First-principles data

optB88-vdW run on MnCo (P-6m2), on the lattice of TiCo finished: total magnetic moment per atom = 2.18 μB per atom
r2SCAN run on MnCoAl2 (P4/mmm), +2.4% biaxial strain in the (110) plane, other dimensions held finished: total magnetic moment per atom = 0.85 μB per atom
rSCAN run on calcite-type FeBO3, spins ferromagnetic finished: total magnetic moment per atom = 1.00 μB per atom
optB86b-vdW run on V3PdHg8 (P4/mmm), on the lattice of V3PdZn8 finished: total magnetic moment per atom = 0.09 μB per atom
SCAN run on La2TiFeO6 (P4/mmm, No. 123) (remark: doubtful) finished: total magnetic moment per atom = 0.38 μB per atom
WC run on CoFe (Pm-3m), +1% uniaxial strain along [111] finished: total magnetic moment per atom = 2.22 μB per atom [experiment: unstrained CoFe (CuZn type, Pm-3m): saturation moment per atom = 2.35 μB (0 K, ordered state)]
PBE run on CdMnSeTe (R-3m, No. 166) (remark: doubtful: it relaxed to a cell whose proportions differ from the given one's by over 8%) finished: total magnetic moment per atom = 1.23 μB per atom
PBE+U run on MgGd2Co6Ni3 (R3m) finished: total magnetic moment per atom = 0.45 μB per atom
r2SCAN run on Co2PtCu4 (R3m, No. 160) finished: total magnetic moment per atom = 0.57 μB per atom
rSCAN run on MnFePt2 (Pmmm) (remark: not the ground state) finished: total magnetic moment per atom = 2.08 μB per atom
PBEsol run on Pb2CoHgO4 (P4/mmm) finished: total magnetic moment per atom = 0.22 μB per atom
LDA run on Cu2CdSnO4 (P-3m1, No. 164), +1.5% biaxial strain in the (0001) plane, other dimensions held finished: total magnetic moment per atom = 0.07 μB per atom
SCAN run on Sc2RuFeO6 (C2/m, No. 12) finished: total magnetic moment per atom = 0.58 μB per atom
PBE run on alpha-FeSO4, +1.2% uniaxial strain along [100] finished: total magnetic moment per atom = 0.67 μB per atom
PBEsol run on FeO (Fm-3m, No. 225), +3% uniaxial strain along [111] finished: total magnetic moment per atom = 2.00 μB per atom
PBEsol run on Co3Pt2Cu3 (P4mm, No. 99) finished: total magnetic moment per atom = 0.72 μB per atom
PBE run on Sr3TiRu2O9 (Cmmm) finished: total magnetic moment per atom = 0.25 μB per atom
LDA run on Ni3O2F4 (Pmn21, No. 31) (remark: not the ground state) finished: total magnetic moment per atom = 0.43 μB per atom
LAK run on MnPdPtNi (Pmmm, No. 47), at 4 GPa finished: total magnetic moment per atom = 1.34 μB per atom
PBEsol run on Nb6Fe7 μ phase, +2% biaxial strain in the (0001) plane finished: total magnetic moment per atom = 0.72 μB per atom
PBEsol run on Co3NiIn2 (Amm2, No. 38) finished: total magnetic moment per atom = 0.66 μB per atom
PBEsol run on half-Heusler ErNiSb (F-43m, No. 216), -0.75% biaxial strain in the (001) plane finished: total magnetic moment per atom = 0.95 μB per atom
r2SCAN run on CuTiF6 (P-1), on the lattice of CuSnF6 finished: total magnetic moment per atom = 0.12 μB per atom
PBE+U run on V3MnO4F4 (Ama2, No. 40) finished: total magnetic moment per atom = 0.83 μB per atom